DFT results

Nb3B4 [Immm] | HSE12s | calculated band gap: 0.0 eV; vs experiment: band gap 0 eV (metallic, no gap)
Ag4SeF2 [I4/mmm], lattice parameters set to Ag4SF2 values | revPBE0 | calculated band gap: 2.7 eV
MgCd2Sn2O5 [Cm] | HSE06 | calculated band gap: 1.5 eV
CdMg5S5Se [P3m1] | HSE06 | calculated band gap: 3.3 eV
auric chloride [P2_1/c], under 1.5 GPa | B1WC | calculated band gap: 2.2 eV
BaPt3Cu2 [P6/mmm], under uniaxial strain of +2.4% in the [0001] direction, other dimensions fixed | mBEEF | calculated band gap: 0.0 eV
KAg3S2 [R-3m] | HSE06 (remark: doubtful) | calculated band gap: 0.6 eV
SrCd5Bi4 [P-3m1], uniaxial strain ε = +0.5% along [11-20] | SOGGA | calculated band gap: 0.0 eV